Simulation summary

compound & space group & functional & distance to the next valence band [eV] \\
\hline
C$_{28}$H$_{30}$O$_2$S$_2$ & P$\bar{1}$, no. 2 & r2SCAN+rVV10 & 1.04 \\
C$_4$H$_{10}$ClF$_2$N & P2$_1$/c, no. 14 & r2SCAN+rVV10 & 0.00 \\
BaF$_7$MgSb & P2$_1$/c, no. 14 & r²SCAN & 0.00 \\
BaF$_8$HfNa$_2$ & P2/m, no. 10 & r²SCAN & 0.57 \\